Calculated properties

| compound | space group | system | method | result | experiment |
|---|---|---|---|---|---|
| Bi5NiBaNa3 | P4/nmm, No. 129 | - | r2SCAN+rVV10 | atomic volume 28.6 Å^3/atom | - |
| Ta5As4 | I4/m, No. 87 | - | r2SCAN+rVV10 | shear modulus G 82 GPa; tensile modulus 206 GPa | - |
| Ni6K5O12 | P1, No. 1 | - | r2SCAN+U | formation enthalpy -1.17 eV/atom | - |
| Mg3CuO4 | I4/mmm, No. 139 | - | r2SCAN+U | formation enthalpy -2.45 eV/atom | - |
| Ba3Ga3TaSi2O14 (barium tantalum gallium silicate) | P321, No. 150 | temperature: 300 | Boltzmann equation in PET-MAD, on a structure that the potential relaxed and DFT didn't | average lattice thermal conductivity at 300 K from the Boltzmann transport equation with a machine-learned potential 2.54 W m⁻¹ K⁻¹; lattice thermal conductivity along the most conductive direction at 300 K from the Boltzmann transport equation with a machine-learned potential 3.37 W m⁻¹ K⁻¹; LTC in the most thermally resistive direction at 300 K from the phonon Boltzmann equation with MLIP force constants 2.13 W m⁻¹ K⁻¹; ratio of κL along the most conductive direction to that along the least conductive at 300 K (Boltzmann transport, ML interatomic potential) 1.58; directionally averaged lattice thermal conductivity κL of the isotopically pure crystal at 300 K from the phonon BTE with an ML potential 2.55 W m⁻¹ K⁻¹; mean relative phonon linewidth at 300 K (BTE, machine-learning potential) 2.63 % | - |
| Hg4SiSe6(001) | C222, No. 21 | - | r2SCAN+rVV10 | IP 5.69 eV | - |
| PbSe (lead monoselenide) | Cmcm, No. 63 | - | HSE06, on the structure from rev-vdW-DF2, of the electrons alone, at long wavelengths | Δn (HSE06) 0.822; HSE06 refractive index 3.832 | PbSe (Fm-3m): refractive index 4.59 (at 3000 nm, 298 K, reflection coefficient) |
| NbBSe | P-3m1 | - | DFT-r2SCAN | formation enthalpy -0.92 eV/atom | - |
| YTiTaO6 | P312 | - | r2SCANh | magnetic moment 0.00 Bohr magnetons per atom | - |
| BiYO3 | R3c, No. 161 | - | DFT-r2SCAN | largest eigenvalue of κ_lat (r2SCAN, phonon BTE, T = 300 K) 3.45 W m⁻¹ K⁻¹ | - |
| LaTiO2N (LTON) | I212121, No. 24 | gap: HSE06, wavelength: 589, thickness: 500 | an independent-particle absorption spectrum (r2SCAN, shifted to HSE06's gap) | calculated energy of the absorption threshold above the fundamental gap 0.03 eV; n at 589 nm 2.94; optical anisotropy Δn (589 nm) 0.722 | - |
| MgGa6Al5Nb3O24 | Cm | (010) surface | DFT-r2SCAN | specific surface energy 1.59 J m-2 | - |